At the PBEsol+DMFT at 600 K with a fixed double counting, paramagnetic level, cubic MnBe (Pm-3m, no. 221) shows an Eg (DMFT, paramagnetic) of 0.0 eV, a maximum instantaneous local moment along a single axis (DMFT) of 2.75 Bohr magnetons and a largest long-lived local moment along one axis in paramagnetic DMFT of 2.25 Bohr magnetons. At the PBEsol+DMFT at 600 K level, monoclinic Fe2GeO5 (P2/m, no. 10) (double counting: following, kelvin: 600) shows a magnetic-ion contribution to the states at the poorer edge of the DMFT gap (0 if there is no gap or a wide band sets it) of 4 %. According to DFT-PBEsol, orthorhombic Ti4O (Cmce, no. 64) has a volume of 14.0 Å³/atom. According to DFT-r2SCAN, orthorhombic RhRu2O6 (Cmmm, no. 65) has a volume of 10.4 Å³/atom. According to DFT-r2SCAN, the D019 Mn3Ge(30-31) surface has a workfunction of 4.26 eV. According to DFT-r2SCAN, orthorhombic Ba6AuScHf4O18 (Immm, no. 71) has a ρ_calc of 7.99 g/cm3, an energy relative to competing phases of 9 meV per atom and an atomization energy per atom of 6.41 eV/atom. According to r2SCAN+rVV10, monoclinic FeScAlCrTe6 (Cm, no. 8) has a theoretical band gap Eg of 0.56 eV. At the DFT-r2SCAN level, tetragonal Mn2Al3Si2 (I4/mmm, no. 139) shows a bulk modulus K of 166 GPa. At the r2SCAN+rVV10 level, cubic FePdAl2 (Fm-3m, no. 225) shows a modulus of rigidity of 84 GPa and a Young's modulus (Y) of 210 GPa. At the r2SCAN+D4 level, Sc2CHF (P3m1) shows a bulk modulus K of 127 GPa. According to r2SCAN+rVV10, the (302) surface of BeBr2 (Pbcm) has a surface energy σ of 0.24 J/m^2. At the r2SCAN+rVV10 level, monoclinic AlTaWO7 (P21/c, no. 14) (ISPIN = 1) shows a ρ_calc of 7.88 g/cm3 and an atomization energy per atom of 6.90 eV/atom.